methylated amorphous SiO2 (a model of SiOCH), with 2.8 Si-CH3 and 1.4 OH per nm², trichloro(propyl)silane adsorbed, 1.45 nm² cell, gas at 10 Pa; transition-state theory on rev-vdW-DF2//r²SCAN+rVV10 (remark: not checked against measurements; one patch of a glass that a learned potential made; the slab may have a lower form); log10 of the equilibrium fractional coverage by the intact molecule at 250 °C, ignoring reactions: -8.2